GaB$_{3}$SbN$_{3}$ (R3m); PBE+D3 (remark: doubtful: it includes the strain energy of another functional's geometry); E$_{f}$ -0.41 eV per atom
NdMnSi3 (P63/mmc); GGA-PBE; E$_{f}$ -0.48 eV per atom
Zn$_{4}$Te$_{3}$S (Cm), P1 order with 46% unlike pairs; GGA-PBEsol; E$_{f}$ -0.47 eV per atom
CdPdO2 (P4/mmm); MACE-MPA-0 (machine-learned potential); E$_{f}$ -0.65 eV per atom
GeGa$_{2}$Te$_{4}$ (I-4m2); GGA-PBE; E$_{f}$ -0.07 eV per atom
WMo$_{7}$ (P2/m); MACE-MPA-0 (machine-learned potential); E$_{f}$ 0.00 eV per atom
Ca2RuSnO6 (I4/m); GGA-PBE (remark: not the ground state); E$_{f}$ -1.95 eV per atom
Eu$_{6}$FeNiTl (Immm); PBE+U; E$_{f}$ -0.04 eV per atom
ε-FeSi (P213); RPBE; E$_{f}$ -0.45 eV per atom; vs experiment: formation enthalpy -76.9 kJ/mol (298 K)
MnFeNi2 (Imm2); GGA-PBEsol; E$_{f}$ 0.00 eV per atom
Cs$_{2}$AuPI$_{6}$ (P4/mmm); r²SCAN; E$_{f}$ -0.88 eV per atom
CoPdSi$_{2}$ (P4mm); GGA-PBEsol; E$_{f}$ -0.52 eV per atom
PbTiO$_{2}$S (P4/mmm); SCAN (remark: doubtful: it includes the strain energy of another functional's geometry); E$_{f}$ -1.95 eV per atom
ScSbSeTe2, sheet; GGA-PBE; E$_{f}$ -0.73 eV per atom
HfNb$_{5}$N$_{6}$ (P-6m2); GGA-PBEsol; E$_{f}$ -1.42 eV per atom
Cd$_{2}$YNbO$_{6}$ (Cc); GGA-PBE; E$_{f}$ -2.21 eV per atom
Co$_{2}$IrPd$_{2}$Si$_{5}$ (P4mm); TPSS (remark: doubtful: it includes the strain energy of another functional's geometry); E$_{f}$ -0.37 eV per atom
ZrTi$_{3}$Si$_{4}$ (Pm); GGA-PBE; E$_{f}$ -0.79 eV per atom
ZnAsS (Pnma); DFT-LDA; E$_{f}$ -0.35 eV per atom
NiCu (Cmmm); r²SCAN (remark: doubtful: it includes the strain energy of another functional's geometry); E$_{f}$ 0.09 eV per atom
HfZr$_{4}$N$_{5}$ (C2/m); SevenNet-l3i5 (machine-learned potential); E$_{f}$ -1.74 eV per atom
ZnGeN2 (R-3m); PET-OMAD-S+D3(BJ) (machine-learned potential); E$_{f}$ -0.06 eV per atom
Mg$_{2}$AuGe (F-43m); rSCAN; E$_{f}$ -0.05 eV per atom
Pb$_{2}$SSe (Amm2); rSCAN (remark: doubtful: it includes the strain energy of another functional's geometry); E$_{f}$ -0.64 eV per atom
WS$_{3}$ (P4/ncc); r²SCAN (remark: doubtful: it includes the strain energy of another functional's geometry); E$_{f}$ -0.38 eV per atom
Na$_{3}$PAs$_{2}$Cl$_{2}$ (Fmm2); PBE+D4 (remark: doubtful: it includes the strain energy of another functional's geometry); E$_{f}$ -0.71 eV per atom
AuAlSe$_{2}$ (P6$_{3}$/mmc); SevenNet-0 (machine-learned potential); E$_{f}$ -0.56 eV per atom
Fe3Co2Ni (P2/m); GGA-PBE; E$_{f}$ -0.02 eV per atom
Mg$_{2}$SbS$_{2}$ (P6$_{3}$/mmc); DFT-LDA (remark: doubtful: it includes the strain energy of another functional's geometry); E$_{f}$ -0.59 eV per atom
SrCaZr$_{2}$O$_{6}$ (P4/mmm); GGA-PBEsol; E$_{f}$ -3.25 eV per atom
MgGeO2 (C2/m); r²SCAN (remark: doubtful: it includes the strain energy of another functional's geometry); E$_{f}$ -2.05 eV per atom
VCo$_{2}$Pb (Fm-3m); DFT-LDA (remark: doubtful: it includes the strain energy of another functional's geometry); E$_{f}$ 0.30 eV per atom